Simulation summary

Compound	Symmetry	Case	Functional	Work function [eV]
TaNbCN(100) surface	Imm2, #44	7.5 Å slab	PBE	4.19